Computed values

Within HSE06 hybrid DFT, Li2CrO4 (space group Cmcm) is found to have a computed E_gap of 3.9 eV.
OsTcNb2 (space group Fm-3m) was studied in phonons alone in r2SCAN, at 300 K, where its electron λ_mfp(300 K) equals 3.7 nm.
Within HSE06 hybrid DFT, Mg2NF (space group I41/amd) is found to have a computed minimum direct band gap of 3.67 eV.
HfSb2S5 (space group C2/m) was studied in r2SCAN+rVV10, averaged at 300 K, where its avg. m_h* equals 1.11 m0.
Hg3O2 (space group P-1) was studied in rev-vdW-DF2, where its volume per atom equals 19 Å3/atom.
Within a learned potential, which relaxed it where DFT didn't, Sn2PbLa2 (space group P6_3/mmc) is found to have a relaxed volume (MLIP only) of 32.00 Å3/atom, a MLFF formation energy at the MLFF-optimized geometry of -0.606 eV atom⁻¹ and a MLIP hull distance at the MLIP-optimized geometry of 205 meV per atom.
Within Boltzmann equation in r2SCAN+D4, NbS2Cl2 (space group P-1) (temperature: 300) is found to have a directionally averaged lattice thermal conductivity κ_L at room temperature from the r2SCAN phonon BTE of 7.01 W m-1 K-1, a lowest principal lattice thermal conductivity at room temperature from the phonon Boltzmann equation with r2SCAN force constants of 1.08 W m-1 K-1 and a relative coherence contribution to the lattice thermal conductivity at room temperature (BTE, r2SCAN) of 1 %.
SbAsTe2I2 (space group P3m1) was studied in HSE06 hybrid DFT, where its computed minimum direct band gap equals 1.14 eV.